Computed values

VPd$_{2}$Pt in P2$_{1}$/m; DFT-r2SCAN; Néel transition temperature 225 K; Curie-Weiss temperature θ$_{CW}$ -140 K; maximum magnon propagation speed 67 km s⁻¹